DFT results

elemental silicon-I, In at a substitutional site neighboring the vacancy (In_Si–V_Si), charge -2, spin 1/2, about C2h symmetry, nucleus: Si with 4 Si at 2.35 to 2.36 Å, 3.92 Å from the atom with the most spin, mean of 4 alike by PBEsol on HSE06 geometries => spin density integrated over the atom's Voronoi cell 0.012 electrons